First-principles data

According to DFT-HSE06, trigonal CMoNTi (P-3m1) has a mean density of states in a window of roughly ±0.4 eV centred on EF of 0.371 states/eV per atom.

At the DFT (LDA) level, a Ge(In) center (next to 3 S and 3 Se) in monoclinic In4S2Se3 (C2/m) (1 in 12) shows a mean density of states in a window of roughly ±0.4 eV centred on EF of 0.237 states/eV per atom.

According to DFT-PBEsol, Zr substituting for Nb in Nb3S4 (P63/m) (1 in 12) has a mean density of states in a window of roughly ±0.4 eV centred on EF of 0.385 states/eV per atom.

According to vdW-DF-cx, rhombohedral C3NNb6 (R3) has a mean density of states in a window of roughly ±0.4 eV centred on EF of 0.448 states/eV per atom.

At the DFT-HSE06 level, an Ag(Cu) center (site 3 of 3) in monoclinic Cu9Hf2Sc (C2/m) (1 in 27) shows a mean density of states in a window of roughly ±0.4 eV centred on EF of 0.601 states/eV per atom.

According to DFT-HSE06, a neutral V(Rh) center (10-fold site) in trigonal B2GeLa3Rh9 (P-3m1) (30-atom cell) has a mean density of states in a window of roughly ±0.4 eV centred on EF of 0.372 states/eV per atom.

According to DFT (LDA), an Au(Pt) center (next to 3 Pt and 9 Rh) in monoclinic Pt5Rh7 (C2/m) (20% Au) has a mean density of states in a window of roughly ±0.4 eV centred on EF of 1.608 states/eV per atom.

At the DFT-PBEsol level, a neutral Bi(i) center in tetragonal Bi3CuHf2 (P-4m2) (24-atom cell) shows a mean density of states in a window of roughly ±0.4 eV centred on EF of 0.457 states/eV per atom.

At the WC level, In (I4/mmm) shows a mean density of states in a window of roughly ±0.4 eV centred on EF of 0.464 states/eV per atom.

According to HSEsol, a neutral V(Au) center in monoclinic AgAu2Pd6 (C2/m) (36-atom cell) has a mean density of states in a window of roughly ±0.4 eV centred on EF of 0.718 states/eV per atom.

According to DFT (LDA), a Zn(Al) center in monoclinic AlCa2LaN (P2/m) (1 in 6) has a mean density of states in a window of roughly ±0.4 eV centred on EF of 0.782 states/eV per atom.

At the DFT-HSE06 level, a Li(Zn) center in tetragonal MgTiZn2 (P4/mmm) (1 in 16) shows a mean density of states in a window of roughly ±0.4 eV centred on EF of 0.409 states/eV per atom.

According to DFT-r2SCAN, Bi substituting for Ge in Hf2Ge (I4/mcm) (1 in 8) has a mean density of states in a window of roughly ±0.4 eV centred on EF of 0.359 states/eV per atom.

At the vdW-DF level, Hf substituting for Bi in Y2BiO2 (I4/mmm) (1 in 5) shows a mean density of states in a window of roughly ±0.4 eV centred on EF of 0.226 states/eV per atom.

At the DFT (LDA) level, L12-ordered CoPt3 shows a mean density of states in a window of roughly ±0.4 eV centred on EF of 1.398 states/eV per atom, a spin polarisation in the vicinity of the Fermi level of -40.40 % and a largest local spin magnetic moment μ_spin of 1.774 μB. When it is measured, the ordered moment is 1.64 μB (L1_2 ordered, for Co, bulk, chemically ordered, polarized neutron scattering).

According to DFT-HSE06, Cd substituting for Mn in θ-MnN (I4/mmm) (1 in 16) has a mean density of states in a window of roughly ±0.4 eV centred on EF of 0.194 states/eV per atom, a spin polarisation in the vicinity of the Fermi level of 12.34 %, a total spin moment per cell of 5.05 μB and a largest local spin magnetic moment μ_spin of 3.776 μB.

According to DFT-HSE06, a Cu(Ag) center in rhombohedral Ag2Al7La3 (R-3m) (1 in 8) has a mean density of states in a window of roughly ±0.4 eV centred on EF of 0.331 states/eV per atom.

According to r2SCAN+SOC, tetragonal Bi2SiTi4 (I4/mcm) has a mean density of states in a window of roughly ±0.4 eV centred on EF of 0.963 states/eV per atom.

At the GAM level, a neutral Ti(Sn) center (site 1 of 2) in triclinic PtSe8Sn2Ti (P1) (24-atom cell) shows a mean density of states in a window of roughly ±0.4 eV centred on EF of 0.335 states/eV per atom.

According to DFT-PBEsol, a Ga(Zn) center in hexagonal BaSnZn (P6_3/mmc) (1 in 8) has a mean density of states in a window of roughly ±0.4 eV centred on EF of 0.434 states/eV per atom.

According to r2SCAN-L, orthorhombic Co6HfSi6TiZr (Fmm2) has a mean density of states in a window of roughly ±0.4 eV centred on EF of 0.570 states/eV per atom.

According to DFT-HSE06, a Hf(W) center (site 1 of 2) in trigonal MoP4TaW2 (P3m1) (1 in 8) has a mean density of states in a window of roughly ±0.4 eV centred on EF of 0.314 states/eV per atom.

At the DFT-PBEsol level, D019 WCo3 (P63/mmc) shows a mean density of states in a window of roughly ±0.4 eV centred on EF of 0.826 states/eV per atom, a spin polarisation in the vicinity of the Fermi level of -4.26 % and a largest local spin magnetic moment μ_spin of 0.319 μB.

According to DFT-r2SCAN, a neutral H(i) center in 1T-chromium ditelluride (P-3m1) (27-atom cell) has a mean density of states in a window of roughly ±0.4 eV centred on EF of 0.394 states/eV per atom, a spin polarisation in the vicinity of the Fermi level of 31.75 % and a largest local spin magnetic moment μ_spin of 3.082 μB.

At the DFT-PBEsol level, Zr substituting for Ta in TaAu5 (Amm2) (1 in 6) shows a mean density of states in a window of roughly ±0.4 eV centred on EF of 0.497 states/eV per atom.

According to rev-vdW-DF2, tetragonal GaMgPt6 (P4/mmm) has a mean density of states in a window of roughly ±0.4 eV centred on EF of 0.654 states/eV per atom.

According to DFT-HSE06, a Cu(Zn) center (9-fold site) in triclinic Ca3PtZn3 (P-1) (1 in 12) has a mean density of states in a window of roughly ±0.4 eV centred on EF of 0.479 states/eV per atom.

At the DFT-HSE06 level, Nb2Mn3Ge (P63/mmc) shows a mean density of states in a window of roughly ±0.4 eV centred on EF of 0.606 states/eV per atom, a spin polarisation in the vicinity of the Fermi level of 12.98 % and a largest local spin magnetic moment μ_spin of 3.920 μB.

At the r2SCAN+SOC level, an O(N) center in tetragonal Ca4NSn2 (I4_1/amd) (1 in 4) shows a mean density of states in a window of roughly ±0.4 eV centred on EF of 0.457 states/eV per atom.

According to r2SCAN+SOC, Au substituting for Cu in Nb4CuSi (P4/mcc) (1 in 4) has a mean density of states in a window of roughly ±0.4 eV centred on EF of 0.829 states/eV per atom.

At the DFT-HSE06 level, a neutral In(Se) center in hexagonal C2InSeZr4 (P-6m2) (32-atom cell) shows a mean density of states in a window of roughly ±0.4 eV centred on EF of 0.227 states/eV per atom.

At the DFT-r2SCAN level, an Al(B) center (3-fold site) in monoclinic B4Nb3 (C2/m) (1 in 20) shows a mean density of states in a window of roughly ±0.4 eV centred on EF of 0.290 states/eV per atom.